With r²SCAN, we obtain for hexagonal molybdenum mononitride (space group P63/mmc, no. 194) (+1.6% biaxial strain in the (10-10) plane) a density of states within about 0.2 eV of the Fermi level of 0.382 states/eV per atom.